Task: estimate the PBE result for tetragonal WSi$_2$(001) surface (space group I4/mmm) (7.9 Å thin film).
Answer: work function φ 4.52 eV
When WSi2 (I4/mmm) is measured, the work function is 4.7 eV (300 K).